Calculated properties

Mg2Rh2Al (P4/mbm), (100) face, 12.6 Å thick film
functional: r2SCAN
γ_surf: 1.92 J m-2

Hg3ZnS2Se2 (Pmm2), S-site I (next to 4 Hg), sublattice concentration 1/8
functional: PBEsol
remark: doubtful
substitution energy: 0.16 eV

Mg2Au9 (P-1), neutral Mg vacancy, 33-atom cell
functional: r2SCAN+SOC
DOS within ~0.4 eV of EF: 0.266 states/eV per atom

LiSrBO3 (P2_1/c), B-site Si, sublattice concentration 1/4
functional: HSE06
a: 6.715 Å
b: 6.805 Å
unit-cell parameter c: 7.811 Å
average nearest-neighbor distance at the 3-coordinate dopant site: 1.613 Å
relative variation of the volume per atom: 4.907 %

HgZn4Te5 (I-4m2), (100) face, 6.5 Å thick film
functional: HSEsol
VBM depth below vacuum: 5.57 eV

InAsS4 (I-4), P substituting for As, 1 in 5
functional: PET-OMat-S+D3(BJ) (machine-learned potential)
substitution energy: -1.13 eV

LuY2FeCo8 (R3m)
functional: PBEsol
calculated energy band gap: 0.00 eV

MgTi2Pd9 (P4/mmm), neutral antisite Pd on the Mg sublattice, pure-element reservoirs, 48-atom supercell
functional: r2SCAN+SOC
remark: doubtful: it includes the strain energy of another functional's geometry
formation energy: 1.93 eV